| Compound | Symmetry | Case | Theory | Remark | Result |
|---|---|---|---|---|---|
| silicon(IV) selenide | No. 122 | As_{Si} | r²SCAN+rVV10 with HSE06 band edges | further charges may be stable | 0–0 transition energy for electron capture starting from charge state 0 1.70 eV; d_FC (electron capture, initial charge state 0) 0.51 eV; mean phonon energy ħω for electron capture at q = 0 26 meV; lower-bound estimate of the Huang–Rhys parameter S for electron trapping in charge state 0 19.8; classical energy barrier to non-radiative electron capture by the defect in charge state 0 0.69 eV; photoluminescence peak energy for radiative recombination of a conduction-band electron with the defect in charge state 0 1.19 eV |
| gamma-dicalcium germanate | - | Ca_{i} | r²SCAN with HSE06 band edges | further charges may be stable | ZPL (h⁺ capture at q = 0) 3.91 eV; lattice relaxation energy for hole capture by the 0 charge state 2.33 eV; emission maximum assuming radiative hole capture by a center of charge 0 1.57 eV; emission bandwidth at 300 K for hole capture by a center of charge 0 0.88 eV |
| beta-TaON | P21/c | interstitial N | r²SCAN with HSE06 band edges | further charges may be stable | 0–0 transition energy for electron capture starting from charge state 0 1.77 eV; d_FC (electron capture, initial charge state 0) 0.71 eV; mean phonon energy ħω for electron capture at q = 0 80 meV; lower-bound estimate of the Huang–Rhys parameter S for electron trapping in charge state 0 8.9; classical energy barrier to non-radiative electron capture by the defect in charge state 0 0.39 eV; photoluminescence peak energy for radiative recombination of a conduction-band electron with the defect in charge state 0 1.06 eV |
| BiAsO4 | P21/c | Si on As's site | r²SCAN with HSE06 band edges | further charges may be stable | 0–0 transition energy for electron capture starting from charge state 0 3.81 eV; d_FC (electron capture, initial charge state 0) 1.41 eV; mean phonon energy ħω for electron capture at q = 0 56 meV; classical energy barrier to non-radiative electron capture by the defect in charge state 0 1.02 eV; photoluminescence peak energy for radiative recombination of a conduction-band electron with the defect in charge state 0 2.40 eV; PL band width W(300 K) for electron capture by the 0 state 0.74 eV |
| magnesium orthotellurate | No. 146 | O_{i} | r²SCAN with HSE06 band edges | - | 0–0 transition energy for electron capture starting from charge state +1 3.67 eV; d_FC (electron capture, initial charge state +1) 1.30 eV; mean phonon energy ħω for electron capture at q = +1 62 meV; lower-bound estimate of the Huang–Rhys parameter S for electron trapping in charge state +1 20.9; classical energy barrier to non-radiative electron capture by the defect in charge state +1 1.08 eV; photoluminescence peak energy for radiative recombination of a conduction-band electron with the defect in charge state +1 2.37 eV |
| wurtzite AlN | P63mc | P on Al's site | r²SCAN with HSE06 band edges | - | ZPL (h⁺ capture at q = -2) 4.70 eV; lattice relaxation energy for hole capture by the -2 charge state 0.84 eV; mean phonon energy ħω for hole capture at q = -2 70 meV; Huang–Rhys factor (lower bound) for hole capture in the -2 charge state 12.0; ΔE_b (classical, nonradiative hole capture, q = -2) 4.42 eV; emission maximum assuming radiative hole capture by a center of charge -2 3.85 eV |
| B-ditantalum pentoxide | No. 15 | Y_{Ta} | r²SCAN with HSE06 band edges | further charges may be stable | 0–0 transition energy for electron capture starting from charge state -1 3.51 eV; d_FC (electron capture, initial charge state -1) 1.38 eV; mean phonon energy ħω for electron capture at q = -1 54 meV; lower-bound estimate of the Huang–Rhys parameter S for electron trapping in charge state -1 25.7; classical energy barrier to non-radiative electron capture by the defect in charge state -1 0.82 eV; photoluminescence peak energy for radiative recombination of a conduction-band electron with the defect in charge state -1 2.13 eV |
| H4 K2 Mg1 | No. 139 | H_{i} | r²SCAN with HSE06 band edges | - | ZPL (h⁺ capture at q = -1) 2.53 eV; lattice relaxation energy for hole capture by the -1 charge state 1.41 eV; emission maximum assuming radiative hole capture by a center of charge -1 1.12 eV; emission bandwidth at 300 K for hole capture by a center of charge -1 0.73 eV |
| C4 Ca1 Mg3 O12 | No. 155 | Al_{Mg} | r²SCAN with HSE06 band edges | - | ZPL (h⁺ capture at q = 0) 5.59 eV; lattice relaxation energy for hole capture by the 0 charge state 2.47 eV; mean phonon energy ħω for hole capture at q = 0 101 meV; Huang–Rhys factor (lower bound) for hole capture in the 0 charge state 24.6; ΔE_b (classical, nonradiative hole capture, q = 0) 0.98 eV; emission maximum assuming radiative hole capture by a center of charge 0 3.11 eV |
| takedaite (tricalcium borate) | - | O_{i} | r²SCAN with HSE06 band edges | - | 0–0 transition energy for electron capture starting from charge state -1 3.90 eV; d_FC (electron capture, initial charge state -1) 2.06 eV; mean phonon energy ħω for electron capture at q = -1 64 meV; classical energy barrier to non-radiative electron capture by the defect in charge state -1 0.41 eV; photoluminescence peak energy for radiative recombination of a conduction-band electron with the defect in charge state -1 1.84 eV; PL band width W(300 K) for electron capture by the -1 state 0.93 eV |
| bixbyite In2O3 | Ia-3 | Sr on In's site, site 8a at 0 0 0 | r²SCAN with HSE06 band edges | - | 0–0 transition energy for electron capture starting from charge state 0 1.68 eV; d_FC (electron capture, initial charge state 0) 0.85 eV; mean phonon energy ħω for electron capture at q = 0 50 meV; lower-bound estimate of the Huang–Rhys parameter S for electron trapping in charge state 0 17.2; classical energy barrier to non-radiative electron capture by the defect in charge state 0 0.20 eV; photoluminescence peak energy for radiative recombination of a conduction-band electron with the defect in charge state 0 0.83 eV |
| 1T-hafnium(IV) sulfide | No. 164 | P_{S} | r²SCAN+rVV10 with HSE06 band edges | - | 0–0 transition energy for electron capture starting from charge state 0 1.23 eV; d_FC (electron capture, initial charge state 0) 0.49 eV; mean phonon energy ħω for electron capture at q = 0 25 meV; lower-bound estimate of the Huang–Rhys parameter S for electron trapping in charge state 0 19.3; classical energy barrier to non-radiative electron capture by the defect in charge state 0 0.28 eV; photoluminescence peak energy for radiative recombination of a conduction-band electron with the defect in charge state 0 0.74 eV |
| Cu1 Rb2 Se4 Ta1 | No. 70 | Mg_{Cu} | r²SCAN+rVV10 with HSE06 band edges | - | ZPL (h⁺ capture at q = 0) 1.98 eV; lattice relaxation energy for hole capture by the 0 charge state 0.20 eV; mean phonon energy ħω for hole capture at q = 0 22 meV; Huang–Rhys factor (lower bound) for hole capture in the 0 charge state 8.9; ΔE_b (classical, nonradiative hole capture, q = 0) 4.04 eV; emission maximum assuming radiative hole capture by a center of charge 0 1.78 eV |
| MgCrO4 | Cmcm | Fe on Mg's site | r²SCAN with HSE06 band edges | further charges may be stable | ZPL (h⁺ capture at q = 0) 2.44 eV; lattice relaxation energy for hole capture by the 0 charge state 0.38 eV; mean phonon energy ħω for hole capture at q = 0 95 meV; Huang–Rhys factor (lower bound) for hole capture in the 0 charge state 4.0; ΔE_b (classical, nonradiative hole capture, q = 0) 2.80 eV; emission maximum assuming radiative hole capture by a center of charge 0 2.06 eV |
| BeSeO3·H2O | P212121 | O vacancy, site 4a at 0.23 0.42 0.14 | r²SCAN with HSE06 band edges | further charges may be stable | 0–0 transition energy for electron capture starting from charge state +2 3.51 eV; d_FC (electron capture, initial charge state +2) 1.70 eV; mean phonon energy ħω for electron capture at q = +2 61 meV; lower-bound estimate of the Huang–Rhys parameter S for electron trapping in charge state +2 27.6; classical energy barrier to non-radiative electron capture by the defect in charge state +2 0.48 eV; photoluminescence peak energy for radiative recombination of a conduction-band electron with the defect in charge state +2 1.81 eV |
| pyrope garnet Mg3Al2Si3O12 | - | Ce_{Mg} | r²SCAN with HSE06 band edges | - | 0–0 transition energy for electron capture starting from charge state +2 3.94 eV; d_FC (electron capture, initial charge state +2) 1.09 eV; mean phonon energy ħω for electron capture at q = +2 90 meV; lower-bound estimate of the Huang–Rhys parameter S for electron trapping in charge state +2 12.2; classical energy barrier to non-radiative electron capture by the defect in charge state +2 1.85 eV; photoluminescence peak energy for radiative recombination of a conduction-band electron with the defect in charge state +2 2.85 eV |